First-principles data

[vdW-DF2] rhombohedral CoLa2Ba in R-3m, rhombohedral: density of states N(E) averaged over approximately E_F ± 0.2 eV = 0.929 states/eV per atom, ⟨v_F⟩ = 3.036 10⁵ m/s
[r2SCAN] Co2ZrGe2 in I4/mmm, (100) surface, 7.5 Å film: density of states N(E) averaged over approximately E_F ± 0.2 eV = 0.991 states/eV per atom
[r2SCAN] tetragonal Pd2LaMg2 (100) in I4/mmm, tetragonal, 4.1 Å film: density of states N(E) averaged over approximately E_F ± 0.2 eV = 0.454 states/eV per atom
[LDA] HfTiNi2 in P21/m, (010) surface, 4.0 Å film: density of states N(E) averaged over approximately E_F ± 0.2 eV = 1.052 states/eV per atom